Simulation summary

Q: What does r²SCAN+rVV10 give for Pm$\bar{3}$m AuZn(111) grown on R$\bar{3}$m TlSbTe$_2$(0001) (remark: this method failed a lab check: work of separation)?
A: The work of separation is 0.673 J/m².

Task: estimate the r²SCAN+rVV10 result for Pnma IrGe(001) grown on C2/m Gd$_3$BiO$_3$(001).
Answer: shortest distance across 2.76 Å and interface dipole 2.28 eV